| Crystal | Case | Theory | Remark | Result |
|---|---|---|---|---|
| gaseous NbCl5(NHMe2) | name: pentachloro(dimethylamine)niobium | binary-encounter-Bethe (BEB) theory on G0W0 levels//ωB97X-D3(BJ) | not checked against measurements | rate coefficient for ionization by electron impact (Maxwell–Boltzmann distribution, k_BT_e = 2 eV) 6.1e-16 m³/s; rate coefficient for ionization by electron impact (Maxwell–Boltzmann distribution, k_BT_e = 3 eV) 5.8e-15 m³/s; rate coefficient for ionization by electron impact (Maxwell–Boltzmann distribution, k_BT_e = 5 eV) 4.1e-14 m³/s; rate coefficient for ionization by electron impact (Maxwell–Boltzmann distribution, k_BT_e = 10 eV) 2.2e-13 m³/s |
| gaseous RhI2 | name: rhodium diiodide | binary-encounter-Bethe (BEB) theory on G0W0 levels//ωB97X-D3(BJ) | not checked against measurements; a ground state's spin is unsure | rate coefficient for ionization by electron impact (Maxwell–Boltzmann distribution, k_BT_e = 2 eV) 9.2e-16 m³/s; rate coefficient for ionization by electron impact (Maxwell–Boltzmann distribution, k_BT_e = 3 eV) 6.5e-15 m³/s; rate coefficient for ionization by electron impact (Maxwell–Boltzmann distribution, k_BT_e = 5 eV) 3.6e-14 m³/s; rate coefficient for ionization by electron impact (Maxwell–Boltzmann distribution, k_BT_e = 10 eV) 1.5e-13 m³/s |
| gaseous MoCl4(OH) | name: tetrachloro(hydroxo)molybdenum | binary-encounter-Bethe (BEB) theory on Hartree-Fock orbitals with an ωB97M-V threshold | not checked against measurements; its ionization threshold is unsure | rate coefficient for ionization by electron impact (Maxwell–Boltzmann distribution, k_BT_e = 2 eV) 2.4e-16 m³/s; rate coefficient for ionization by electron impact (Maxwell–Boltzmann distribution, k_BT_e = 3 eV) 2.4e-15 m³/s |
| gaseous Ir(EtCp)(C2H4) | name: (ethylcyclopentadienyl)(ethylene)iridium | binary-encounter-Bethe (BEB) theory on G0W0 levels//ωB97X-D3(BJ) | not checked against measurements | rate coefficient for ionization by electron impact (Maxwell–Boltzmann distribution, k_BT_e = 2 eV) 2.2e-15 m³/s; rate coefficient for ionization by electron impact (Maxwell–Boltzmann distribution, k_BT_e = 3 eV) 1.2e-14 m³/s; rate coefficient for ionization by electron impact (Maxwell–Boltzmann distribution, k_BT_e = 5 eV) 6e-14 m³/s; rate coefficient for ionization by electron impact (Maxwell–Boltzmann distribution, k_BT_e = 10 eV) 2.6e-13 m³/s |
| gaseous CH2FCHF | name: 1,2-difluoroethyl radical | binary-encounter-Bethe (BEB) theory on G0W0 levels//ωB97X-D3(BJ) | not checked against measurements | rate coefficient for ionization by electron impact (Maxwell–Boltzmann distribution, k_BT_e = 2 eV) 7.7e-17 m³/s; rate coefficient for ionization by electron impact (Maxwell–Boltzmann distribution, k_BT_e = 3 eV) 7e-16 m³/s; rate coefficient for ionization by electron impact (Maxwell–Boltzmann distribution, k_BT_e = 5 eV) 5.4e-15 m³/s; rate coefficient for ionization by electron impact (Maxwell–Boltzmann distribution, k_BT_e = 10 eV) 3.5e-14 m³/s |
| gaseous B(vinyl)Cl2 | name: dichloro(vinyl)borane | binary-encounter-Bethe (BEB) theory on G0W0 levels//ωB97X-D3(BJ) | not checked against measurements | rate coefficient for ionization by electron impact (Maxwell–Boltzmann distribution, k_BT_e = 2 eV) 2.3e-16 m³/s; rate coefficient for ionization by electron impact (Maxwell–Boltzmann distribution, k_BT_e = 3 eV) 2.2e-15 m³/s; rate coefficient for ionization by electron impact (Maxwell–Boltzmann distribution, k_BT_e = 5 eV) 1.7e-14 m³/s; rate coefficient for ionization by electron impact (Maxwell–Boltzmann distribution, k_BT_e = 10 eV) 9.2e-14 m³/s |
| gaseous RuBr3 | name: ruthenium tribromide | binary-encounter-Bethe (BEB) theory on G0W0 levels//ωB97X-D3(BJ) | not checked against measurements | rate coefficient for ionization by electron impact (Maxwell–Boltzmann distribution, k_BT_e = 2 eV) 6.2e-16 m³/s; rate coefficient for ionization by electron impact (Maxwell–Boltzmann distribution, k_BT_e = 3 eV) 5e-15 m³/s; rate coefficient for ionization by electron impact (Maxwell–Boltzmann distribution, k_BT_e = 5 eV) 3.1e-14 m³/s; rate coefficient for ionization by electron impact (Maxwell–Boltzmann distribution, k_BT_e = 10 eV) 1.5e-13 m³/s |
| gaseous ZnH(NMe2) | name: (dimethylamido)hydridozinc | binary-encounter-Bethe (BEB) theory on G0W0 levels//ωB97X-D3(BJ) | not checked against measurements | rate coefficient for ionization by electron impact (Maxwell–Boltzmann distribution, k_BT_e = 2 eV) 4.8e-16 m³/s; rate coefficient for ionization by electron impact (Maxwell–Boltzmann distribution, k_BT_e = 3 eV) 3e-15 m³/s; rate coefficient for ionization by electron impact (Maxwell–Boltzmann distribution, k_BT_e = 5 eV) 1.7e-14 m³/s; rate coefficient for ionization by electron impact (Maxwell–Boltzmann distribution, k_BT_e = 10 eV) 8.3e-14 m³/s |
| gaseous BH2(vinyl) | name: vinylborane | binary-encounter-Bethe (BEB) theory on G0W0 levels//ωB97X-D3(BJ) | not checked against measurements | rate coefficient for ionization by electron impact (Maxwell–Boltzmann distribution, k_BT_e = 2 eV) 1.4e-16 m³/s; rate coefficient for ionization by electron impact (Maxwell–Boltzmann distribution, k_BT_e = 3 eV) 1.3e-15 m³/s; rate coefficient for ionization by electron impact (Maxwell–Boltzmann distribution, k_BT_e = 5 eV) 9.7e-15 m³/s; rate coefficient for ionization by electron impact (Maxwell–Boltzmann distribution, k_BT_e = 10 eV) 5.4e-14 m³/s |
| gaseous C2F5I | name: pentafluoroiodoethane | binary-encounter-Bethe (BEB) theory on G0W0 levels//ωB97X-D3(BJ) | not checked against measurements | rate coefficient for ionization by electron impact (Maxwell–Boltzmann distribution, k_BT_e = 2 eV) 2.1e-16 m³/s; rate coefficient for ionization by electron impact (Maxwell–Boltzmann distribution, k_BT_e = 3 eV) 1.9e-15 m³/s; rate coefficient for ionization by electron impact (Maxwell–Boltzmann distribution, k_BT_e = 5 eV) 1.3e-14 m³/s; rate coefficient for ionization by electron impact (Maxwell–Boltzmann distribution, k_BT_e = 10 eV) 7.4e-14 m³/s |
| gaseous TaCl(OH) | name: chloro(hydroxo)tantalum | binary-encounter-Bethe (BEB) theory on G0W0 levels//ωB97X-D3(BJ) | not checked against measurements; a ground state's spin is unsure | rate coefficient for ionization by electron impact (Maxwell–Boltzmann distribution, k_BT_e = 2 eV) 9.3e-16 m³/s; rate coefficient for ionization by electron impact (Maxwell–Boltzmann distribution, k_BT_e = 3 eV) 5.1e-15 m³/s; rate coefficient for ionization by electron impact (Maxwell–Boltzmann distribution, k_BT_e = 5 eV) 2.4e-14 m³/s; rate coefficient for ionization by electron impact (Maxwell–Boltzmann distribution, k_BT_e = 10 eV) 1e-13 m³/s |